DFT results

Hg2SnSiP4 (space group I-4) by r²SCAN+SOC -> ΔHf -0.1 eV per atom
tetragonal RuSn2 (space group #140), (110) biaxial strain, ε = +2% by r²SCAN+SOC -> electronic DOS in a window of about ±0.2 eV centered on the Fermi energy 0.604 states/eV per atom, ΔE vs. the undeformed cell 11.05 meV/atom, average in-plane stress (σxx + σyy)/2 (tensile > 0) 4.262 GPa
rhombohedral InGaAl2N4 (space group #166), (0001) biaxial strain, ε = +1% by PBEsol -> ΔE vs. the undeformed cell 3.260 meV/atom, average in-plane stress (σxx + σyy)/2 (tensile > 0) 5.448 GPa
tetragonal Ba4AuGa (space group #123) by MACE-MPA-0 (machine-learned potential) -> lowest zone-center optical phonon frequency (negative if imaginary) 22.46 cm⁻¹
cubic HfZn3 (space group #221) by optB88-vdW -> calculated E_gap 0.0 eV
trigonal Ta3NbV2C6 (space group #156) by r²SCAN -> atomic volume 10 A^3/atom
orthorhombic Ca2AuZn2 (space group #71) by r²SCAN+SOC -> ΔHf -0.5 eV per atom
tetragonal FePtP (space group #129) by PBEsol -> atomic volume 12 A^3/atom